Computed values

* amorphous SiO₂ surface with a coverage of 4.1 OH/nm², etch step (*O)Si(OH)3 + H2O(g) → *OH + Si(OH)4(g) (H2O breaking the last Si-O back bond; once the site has reacted with 2 H2O), Si center with Si-O distances of 1.62, 1.63, 1.63 and 1.63 Å before reaction, 1.63 Å bond cleaved, 1.45 nm² simulation cell: HSE06-D3(BJ)//r2SCAN+rVV10 with a CCSD(T) cluster correction (remark: r2SCAN+rVV10 missed its lab check on barriers; a higher saddle may lie on the way; one patch of a glass that a learned potential made; one site of one small amorphous model; the surface is metastable, as it has a lower form) activation barrier (from the adsorbed state) 1.79 eV, transition-state energy (relative to the separated reactants) 1.17 eV, reverse barrier (from the adsorbed products) 1.10 eV